formula, symmetry, case, method, result
SnPb3Te4, Pm-3m, -, r²SCAN+rVV10, calculated band gap E_g 0.2 eV
KMnS2, C2/c, "(001) surface, 12.2 Å film", GGA-PBE, workfunction 4.6 eV